Computed values

amorphous InGaZnO4 (cooled at 270 K/ps), In atom (bonded to 6 O; 3.93 Å from the defect) at an O vacancy (charge 0; the missing O was bonded to 1 In, 1 Ga and 2 Zn; nearest metals Ga at 1.5 Å, In at 1.9 Å, Zn at 2.2 Å, Zn at 2.5 Å and In at 3.5 Å) by HSE06 on r²SCAN geometries (remark: such values missed their lab check, which had only other elements; a learned potential made the glass) -> ¹¹⁵In quadrupolar coupling constant C_Q 157 MHz